First-principles data

Compound & Symmetry & System & Method & Lattice parameter c [Å] & Mass density [g/cc] & Average nearest-neighbor distance ⟨dNN⟩ [Å] & Minimum first-shell distance around Al [Å] & Maximum first-shell Al–neighbour separation r_max [Å] & Mean transverse normal strain [%] \\
\hline
tetragonal TaAlCa₂O₆ & I4/m & -1% strain applied along the [100] axis & DFT-LDA & 7.687 & 5.949 & 1.987 & 1.872 & 1.879 & 0.249 \\